Q: What does binary-encounter-Bethe (BEB) theory on G0W0 levels//ωB97X-D3(BJ) give for gaseous NbF4 (name: niobium tetrafluoride) (remark: not checked against measurements)?
A: The σ_ion (total, electron impact, 10 eV) is 0.0581 Å², the σ_ion (total, electron impact, 12 eV) is 0.170 Å², the σ_ion (total, electron impact, 15 eV) is 0.318 Å², the σ_ion (total, electron impact, 20 eV) is 1.61 Å², the σ_ion (total, electron impact, 30 eV) is 4.23 Å² and the σ_ion (total, electron impact, 50 eV) is 6.98 Å².

Task: estimate the binary-encounter-Bethe (BEB) theory on G0W0 levels//ωB97X-D3(BJ) result for gaseous MoCl2Br (name: bromodichloromolybdenum) (remark: not checked against measurements).
Answer: σ_ion (total, electron impact, 10 eV) 0.104 Å², σ_ion (total, electron impact, 12 eV) 0.596 Å², σ_ion (total, electron impact, 15 eV) 3.02 Å², σ_ion (total, electron impact, 20 eV) 7.14 Å², σ_ion (total, electron impact, 30 eV) 12.1 Å² and σ_ion (total, electron impact, 50 eV) 15.6 Å²

Task: estimate the binary-encounter-Bethe (BEB) theory on G0W0 levels//ωB97X-D3(BJ) result for gaseous AuMe2 (name: dimethylgold) (remark: not checked against measurements).
Answer: σ_ion (total, electron impact, 10 eV) 0.194 Å², σ_ion (total, electron impact, 12 eV) 0.869 Å², σ_ion (total, electron impact, 15 eV) 2.52 Å², σ_ion (total, electron impact, 20 eV) 5.72 Å², σ_ion (total, electron impact, 30 eV) 9.93 Å² and σ_ion (total, electron impact, 50 eV) 13.2 Å²

Task: estimate the binary-encounter-Bethe (BEB) theory on G0W0 levels//ωB97X-D3(BJ) result for gaseous CaH2 (name: calcium dihydride) (remark: not checked against measurements).
Answer: σ_ion (total, electron impact, 10 eV) 0.770 Å², σ_ion (total, electron impact, 12 eV) 1.97 Å², σ_ion (total, electron impact, 15 eV) 3.37 Å², σ_ion (total, electron impact, 20 eV) 4.82 Å², σ_ion (total, electron impact, 30 eV) 5.92 Å² and σ_ion (total, electron impact, 50 eV) 5.98 Å²

Q: What does binary-encounter-Bethe (BEB) theory on G0W0 levels//ωB97X-D3(BJ) give for gaseous TiHF2 (name: difluorohydridotitanium) (remark: not checked against measurements)?
A: The σ_ion (total, electron impact, 10 eV) is 0.0199 Å², the σ_ion (total, electron impact, 12 eV) is 0.157 Å², the σ_ion (total, electron impact, 15 eV) is 0.561 Å², the σ_ion (total, electron impact, 20 eV) is 1.80 Å², the σ_ion (total, electron impact, 30 eV) is 3.67 Å² and the σ_ion (total, electron impact, 50 eV) is 5.41 Å².

Task: estimate the binary-encounter-Bethe (BEB) theory on Hartree-Fock orbitals with an ωB97M-V threshold result for gaseous Pt(C2Me2)(CO)2 (name: (2-butyne)dicarbonylplatinum) (remark: not checked against measurements).
Answer: σ_ion (total, electron impact, 10 eV) 0.315 Å², σ_ion (total, electron impact, 12 eV) 1.16 Å², σ_ion (total, electron impact, 15 eV) 2.89 Å², σ_ion (total, electron impact, 20 eV) 6.58 Å², σ_ion (total, electron impact, 30 eV) 12.9 Å² and σ_ion (total, electron impact, 50 eV) 18.5 Å²

Task: estimate the binary-encounter-Bethe (BEB) theory on G0W0 levels//ωB97X-D3(BJ) result for gaseous PtI4 (name: platinum tetraiodide) (remark: not checked against measurements).
Answer: σ_ion (total, electron impact, 10 eV) 0.922 Å², σ_ion (total, electron impact, 12 eV) 4.04 Å², σ_ion (total, electron impact, 15 eV) 9.53 Å², σ_ion (total, electron impact, 20 eV) 16.6 Å², σ_ion (total, electron impact, 30 eV) 24.6 Å² and σ_ion (total, electron impact, 50 eV) 29.0 Å²

Q: What does binary-encounter-Bethe (BEB) theory on Hartree-Fock orbitals with an ωB97M-V threshold give for gaseous TiF2Cl (name: chlorodifluorotitanium) (remark: not checked against measurements)?
A: The σ_ion (total, electron impact, 10 eV) is 0.0110 Å², the σ_ion (total, electron impact, 12 eV) is 0.0977 Å², the σ_ion (total, electron impact, 15 eV) is 0.568 Å², the σ_ion (total, electron impact, 20 eV) is 1.95 Å², the σ_ion (total, electron impact, 30 eV) is 4.38 Å² and the σ_ion (total, electron impact, 50 eV) is 6.66 Å².

Q: What does binary-encounter-Bethe (BEB) theory on G0W0 levels//ωB97X-D3(BJ) give for gaseous Mn(NH2)(CO)3 (name: amidotricarbonylmanganese) (remark: not checked against measurements)?
A: The σ_ion (total, electron impact, 10 eV) is 0.344 Å², the σ_ion (total, electron impact, 12 eV) is 0.984 Å², the σ_ion (total, electron impact, 15 eV) is 1.95 Å², the σ_ion (total, electron impact, 20 eV) is 4.72 Å², the σ_ion (total, electron impact, 30 eV) is 9.49 Å² and the σ_ion (total, electron impact, 50 eV) is 14.0 Å².

Q: What does binary-encounter-Bethe (BEB) theory on Hartree-Fock orbitals with an ωB97M-V threshold give for gaseous VO(OH) (name: hydroxooxovanadium) (remark: not checked against measurements)?
A: The σ_ion (total, electron impact, 10 eV) is 0.0905 Å² and the σ_ion (total, electron impact, 12 eV) is 0.294 Å².

Task: estimate the binary-encounter-Bethe (BEB) theory on G0W0 levels//ωB97X-D3(BJ) result for gaseous Si(OMe)(OEt) (name: ethoxo(methoxo)silicon) (remark: not checked against measurements).
Answer: σ_ion (total, electron impact, 10 eV) 0.123 Å², σ_ion (total, electron impact, 12 eV) 0.606 Å², σ_ion (total, electron impact, 15 eV) 2.07 Å², σ_ion (total, electron impact, 20 eV) 5.34 Å², σ_ion (total, electron impact, 30 eV) 10.3 Å² and σ_ion (total, electron impact, 50 eV) 14.5 Å²

Task: estimate the binary-encounter-Bethe (BEB) theory on Hartree-Fock orbitals with an ωB97M-V threshold result for gaseous Hf(SiH3)(NMe2)3 (name: tris(dimethylamido)(silyl)hafnium) (remark: not checked against measurements).
Answer: σ_ion (total, electron impact, 10 eV) 0.706 Å², σ_ion (total, electron impact, 12 eV) 2.08 Å², σ_ion (total, electron impact, 15 eV) 5.23 Å², σ_ion (total, electron impact, 20 eV) 11.9 Å², σ_ion (total, electron impact, 30 eV) 22.0 Å² and σ_ion (total, electron impact, 50 eV) 29.9 Å²